{"formula": "gas-phase reaction GaF₂I + HI → GaFI₂ + HF", "xc": "ωB97X-D3(BJ)", "activation entropy at 298 K and 1 bar (from separated reactants, singlet path) [J/(mol K)]": -140.5, "zero-point contribution to the activation enthalpy (from separated reactants, singlet path) [kJ/mol]": 0.6}
{"formula": "H_i in a-In-W-Zn-O (In:W:Zn = 3:1:2)", "xc": "DD-PBE0", "remark": "a learned potential made the glass; not checked against measurements", "standard deviation over sites of the energy as a hydroxyl beside two trapped electrons less that as a hydride (charge -1) [eV]": 0.41}